Formula; Space group; Case; Functional; Remark; Result
bare W(110); -; bis(cyclopentadienyl)dimethylhafnium adsorbed, 1.13 nm² cell; transition-state theory on r²SCAN+rVV10; the adsorbed molecule has a nearly broken bond; "kB T² d ln k_des/dT for molecular desorption at 250 °C 4.53 eV; log10 of the pre-exponential for desorption of the adsorbed molecule without reaction, in s⁻¹, at 250 °C 21.2; log10[k_des,mol (s⁻¹)] at 150 °C -32.7; log10[k_des,mol (s⁻¹)] at 250 °C -22.4; log10[k_des,mol (s⁻¹)] at 350 °C -15.4; log10[k_des,mol (s⁻¹)] at 450 °C -10.4"
e + SnCl3Br → Br + SnCl3+ + 2e (dissociative ionization, gas phase); -; -; ωB97M-V//ωB97X-D3(BJ); not checked against measurements; reaction threshold energy from thermochemistry at 0 K 11.62 eV
monoclinic indium gallium zinc oxide (InGaZnO4); #10; nearest-neighbor O_i–Ga_Zn pair, Ga and Zn ordered in rows, charge 0, spin 1/2, about C1 symmetry, nucleus: O with 2 Ga at 1.81 to 1.91 Å and 1 Zn at 2.13 Å, 2.09 Å from the atom with the most spin; r²SCAN on HSE06 geometries; "this charge is never the stable one; in a test radical the isotropic part was over 25% off the all-electron value"; "a_iso(¹⁷O) -101 MHz; anisotropic ¹⁷O hyperfine coupling constant b (A∥ = a + 2b) -63.4 MHz"
cubic nickel monoaluminide (NiAl); #221; Ti_Al–C_Ni pair with C off-center, CsCl type structure, 108-site supercell, 1.96 Å apart, on lattice sites 2.48 Å apart, sharing 3 host neighbours, C beside 1 Ni and 3 Al; r²SCAN; -; "shortest carbon-nickel distance 1.94 Å; off-centre shift of carbon relative to its lattice site 1.18 Å"
(0001)-oriented LaF3 surface; -; reaction La* + PMe3(g) → La(PMe3)* at a top La atom (originally bonded to 9 F), 1.33 nm² cell; rev-vdW-DF2//r²SCAN+rVV10; not checked against measurements; ΔE of ligand uptake -0.81 eV
F⁻-induced Si–N bond scission in Si(OH)3-NHSiH3 (a cluster representing silicon nitride) in water; -; 1 further explicit water, etchant at 1 mol/L, associative path; ωB97M-V/SMD//B3LYP-D4; "this method missed its lab check; with so few waters the separated reactants lie too high, so the etchant seems too reactive"; electronic energy of the exit-channel complex relative to the separated-reactant asymptote -74.1 kJ/mol
the aqueous cleavage of the Si-Ge bond of SiH(GeH3)F-GeH3 (a cluster model of SiGe) by OH⁻; -; 3 further explicit waters, etchant at 1 mol/L, associative path; ωB97M-V/SMD//B3LYP-D4; "this method missed its lab check; rough, as its top isn't a saddle; ωB97M-V's barriers for Ge and SiGe are far above those from measured etch rates"; "gas-phase electronic contribution to ΔG‡ at 25 °C -47.3 kJ/mol; ΔΔG‡_solv (continuum model, 25 °C) 21.2 kJ/mol; zero-point correction to the Gibbs free energy barrier at 25 °C 9.7 kJ/mol; ΔH‡_thermal (25 °C, excl. ZPE) -0.4 kJ/mol; contribution of the entropy of activation to ΔG‡ at 25 °C (−TΔS‡) 53.7 kJ/mol"
calcium-doped Hf0.5Zr0.5O2 in the polar Pca2_1 phase, Ca on 3.12% of cation sites with compensating V_O on 1.56% of O sites; -; (111) film at 0% biaxial strain, one quasi-random Zr16Hf15CaO63 cell, single domain, axis 1 the long one and 3 along the polarization as counted from fluorite; GGA-PBEsol; not checked against measurements; effective piezoelectric coefficient d33,f of a clamped film along the film normal -2.02 pm/V
reaction W(C6H6)* → W(cyclo[CCHCHCHCHCH])* + H* on Si-terminated tetragonal WSi2(112); -; -; optB88-vdW//rev-vdW-DF2; the same calculation in rev-vdW-DF2 missed its lab check; intrinsic activation energy of the surface step, from the adsorbed reactant 1.80 eV
clean C54-TiSi2(001); -; "C atom (bonded to 3 H and Si; one of 4 alike) of intact adsorbed SiMe3(NHSiMe3), coverage 0.64 per nm²"; r²SCAN on r²SCAN+rVV10 geometries; "the thin slab distorts; the surface is metastable, as it has a lower form; a bond of the surface opens; the hole is probably overscreened in this small cell"; "QTAIM charge of C in the presence of the core hole, including the hole's charge -1.45 e; screening electrons gained by the adsorbate with the core hole (Bader count, which overstates charge transfer) 0.33"
clean (111) surface of copper; -; "C atom (in C5CrO5; bonded to O and Cr, and to Cu of the surface; one of 4 alike) of reacted Cr(CO)6 (split into C5CrO5 (on Cu) and CO (on Cu)), coverage 1.14 per nm²"; RPBE ΔSCF on r²SCAN+rVV10 geometries; "not checked against measurements; other products may be lower"; C 1s CLS with the bare substrate's work function added, vs. gaseous Cr(CO)6 (C site bonded to O and Cr) -2.75 eV
decomposition of adsorbed MoO(OH)Cl2 to adsorbed MoOCl2 and OH over the Mo/N-terminated (001) surface of β-Mo2N; -; -; optB88-vdW//rev-vdW-DF2; this method puts whole depositions too far uphill; surface reaction energy ΔE, each adsorbate in its own cell 0.83 eV
one In atom on free-standing pristine monolayer 1T-ZrS2; -; -; r²SCAN+rVV10; this method missed its lab check; "E_sheet + E_free atom − E_sheet+atom at the most stable site 2.48 eV; formation energy at the most stable site, referenced to bulk In 0.17 eV"
amorphous In-Ga-Zn oxide (In:Ga:Zn = 5:1:6); -; "O atom (neighbours In at 2.12 Å (which has 4 O), In at 2.19 Å (5 O), In at 2.26 Å (4 O), In at 2.46 Å (5 O); 2.33 Å from the defect) at an O vacancy (charge 0; the missing O was bonded to 4 In; nearest metals In at 1.5 Å, In at 2.1 Å, In at 2.2 Å, In at 2.6 Å and Zn at 3.7 Å), 1 eV broadening, energy scale calibrated to ZnO's measured peak"; LAK with a full core hole on r²SCAN geometries; "not checked against measurements; a learned potential made the glass"; "cross section at the 1st of 3 maxima in the O K-edge NEXAFS spectrum 1.01 Mb; peak absorption cross section at the oxygen K edge (2nd peak out of 3) 0.69 Mb; maximum cross-section of the 3rd of 3 peaks in the O K-edge absorption spectrum 0.84 Mb"
amorphous In-Ga-Zn oxide (In:Ga:Zn = 2:1:3); -; "O atom (bonded to 1 In, 1 Ga and 1 Zn; 3.01 Å from the defect) at an O vacancy holding two H (charge 0; as two H on metals; the missing O was bonded to 1 In and 2 Zn; nearest metals Zn at 2.2 Å, In at 2.2 Å, Zn at 2.4 Å, In at 2.9 Å and Zn at 3.2 Å)"; LAK on r²SCAN geometries; "such values missed their lab check; a learned potential made the glass"; ¹⁷O quadrupole coupling C_Q (eQV_zz/h) 4.65 MHz
interstitial C at the coincidence interface of Al-terminated θ-CuAl2(001) with two sheets of graphene; -; one solute atom per 1.08 nm², matched at 3:20 surface cells, rotated by 15°, graphene strained by 3.5% and -0.4%; RPBE+D4; "the same calculation in r2SCAN missed its lab check; an idealized interface, with no sites tried inside the graphene"; Rice-Wang strengthening energy η per solute atom (η < 0 for embrittlement, solute on the graphene side after separation) 5.00 eV
interstitially incorporated Ga in amorphous Si3N4; -; charge +2, Fermi level at mid-gap, mean over cells' lowest sites; HSE06 on r²SCAN geometries; "not checked against measurements; a learned potential made the glass; the guest binds to a flaw of the glass in some cells; the glass settled further in some cells; charge or spin leaves the guest in some cells"; dissolution energy with respect to a free Ga atom -0.79 eV
gaseous RhBr2⁺; -; triplet, cation of: rhodium dibromide; PBE0-D3(BJ)//ωB97X-D3(BJ); a ground state's spin is unsure; E_elec(S = 2) − E_elec(S = 1) -0.06 eV
two-atom system of uncharged Rh and Lu in free space; -; lowest electronic state found, head-on collision, by centre-of-mass energy; scalar-relativistic ωB97M-V; not checked against measurements; "minimum internuclear distance at a collision energy of 1 eV 1.703 Å; minimum internuclear distance at a collision energy of 3 eV 1.652 Å; minimum internuclear distance at a collision energy of 10 eV 1.535 Å; minimum internuclear distance at a collision energy of 30 eV 1.369 Å; minimum internuclear distance at a collision energy of 100 eV 1.144 Å; minimum internuclear distance at a collision energy of 300 eV 0.932 Å"
Zn/TiN(111) (Ti-terminated, clean), single adatom; -; -; transition-state theory on RPBE with rev-vdW-DF2's prefactor; "the same calculation in r2SCAN+rVV10 missed its lab check on barriers; the slab's magnetism may be an artefact; only a scale, as the barrier is under 3 kT"; "jump rate per path along the easiest diffusion direction at 250 °C 1.8e+11 s⁻¹; jump rate per path along the easiest diffusion direction at 400 °C 3.1e+11 s⁻¹"
splitting of C2H4* into 2 CH2* on the PtSi(011) slab terminated by Si atoms (axes ordered b < a < c); -; -; harmonic transition-state theory on RPBE//rev-vdW-DF2; -; "log10 of the forward rate constant in s⁻¹ at 200 °C -9.2; log10 of the forward rate constant in s⁻¹ at 300 °C -5.0; log10 of the forward rate constant in s⁻¹ at 400 °C -2.1; log10 of the site-normalized backward rate constant in s⁻¹ at unit coverages, 300 °C 7.4; log10 of the reactive sticking probability at 300 °C -11.2"
O vacancy with 2 N replacing 2 neighboring O near the a-SiO2/a-InGaZnO4 interface (model 2); -; 1.2 Å into the amorphous InGaZnO4 from interface 1; HSE; "one site in one model; the defect moves or rebonds away from this site; a nearby site is lower; a lower structure may be missing; includes a wider rearrangement of the stack; not checked against measurements"; reaction energy of passivation referenced to N2 and O2 molecules (exothermic < 0), Fermi level at amorphous InGaZnO4 mid-gap 8.41 eV
gas-phase dissociation SiMe2(NMe2) → SiMe2 + NMe2; -; -; B2GP-PLYP-D3(BJ)//ωB97X-D3(BJ); not checked against measurements; BDE at 0 K 2.96 eV
Mg substituting for Cu at the (211) twin boundary in θ-CuAl2; -; substituting on the most compressed Cu site, one solute atom per 0.74 nm²; r²SCAN; "not checked against measurements; a lower, rearranged form isn't counted"; segregation energy E_seg (zero: solute substituting in bulk CuAl2, negative: bound) -0.17 eV